Calculated properties

With transition-state theory on optB88-vdW//r2SCAN+rVV10 (no better than guessing on published processes), we obtain for the initial uptake of Si2H6 with no inhibitor on bare (100)-oriented Si substrate with p(2×2)-ordered buckled dimers vs. an a-Al₂O₃ substrate with 7.2 surface OH groups/nm² (precursor at 10 Pa) (remark: r2SCAN+rVV10 missed its lab check on sticking probabilities; first steps on ideal surfaces, not a film's selectivity; one patch of a glass that a learned potential made; the limits are for a further step that takes 1 s or no time; the slab has a lower form; this approach missed its lab check on selectivity) a lower limit of the log10 uptake rate ratio (bare Si/Al₂O₃) at 500 °C of 3.2, a lower limit of the log10 uptake rate ratio (bare Si/Al₂O₃) at 600 °C of 2.8, an upper limit of the log10 uptake rate ratio, bare Si vs. Al₂O₃, at 500 °C of 5.1 and an upper limit of the log10 uptake rate ratio, bare Si vs. Al₂O₃, at 600 °C of 4.5.